amorphous In-Ga-Zn-O (In:Ga:Zn = 3:1:2), In atom (bonded to 5 O; to 6 O without the defect; 2.37 Å from the defect) at an O vacancy (charge 0; the missing O was bonded to 3 In and 1 Zn; nearest metals Zn at 1.5 Å, In at 2.0 Å, In at 2.4 Å, In at 2.7 Å and In at 3.4 Å)
functional: LAK on r²SCAN geometries
remark: such values missed their lab check, which had only other elements; a learned potential made the glass; includes a lasting rearrangement of the glass
quadrupole coupling C_Q of ¹¹⁵In: 339 MHz

amorphous InGaZnO4 with a low mass density of 5.53 g cm⁻³, In atom (bonded to 6 O at 2.15 to 2.45 Å), quenched structure 6, no defects
functional: HSE06 on r²SCAN geometries
remark: such values missed their lab check, which had only other elements; a learned potential made the glass
quadrupole coupling C_Q of ¹¹⁵In: 225 MHz

amorphous In-Ga-Zn-O (In:Ga:Zn = 2:1:2), In atom (bonded to 6 O at 2.11 to 2.30 Å), quenched structure 3, no defects
functional: HSE06 on r²SCAN geometries
remark: such values missed their lab check, which had only other elements; a learned potential made the glass
quadrupole coupling C_Q of ¹¹⁵In: 202 MHz

a-In-Ga-O (cation ratio In:Ga = 2:1), In atom (bonded to 6 O at 2.10 to 2.42 Å), quenched structure 1, no defects
functional: LAK on r²SCAN geometries
remark: such values missed their lab check, which had only other elements; a learned potential made the glass
quadrupole coupling C_Q of ¹¹⁵In: 218 MHz